Task: estimate the PET-OMat-S (machine-learned potential) result for monoclinic Co3Ni2 intermetallic (C2/m).
Answer: bulk modulus B 174 GPa

Q: What does DFT (LDA) give for the (10-10) surface of LiBaBi (P-62m) (14.5 Å film) (remark: doubtful: it includes the strain energy of another functional's geometry)?
A: The surface energy is 0.64 J/m².

Task: estimate the DFT-PBEsol result for the (010) surface of Al2Se3 (Cc) (10.0 Å film).
Answer: surface energy 0.41 J/m²

Task: estimate the DFT-PBEsol result for the (110) facet of orthorhombic HfTiGe2Si2 (F222) (6.5 Å thin film).
Answer: density of states N(E) averaged over approximately E_F ± 0.2 eV 0.452 states/eV per atom